## (10-4) triclinic V9O17 surface (space group P-1), on: anion
r2SCAN+U results
remark: with the NH3 split
ΔE_ads (NH3, anion site): 1.65 eV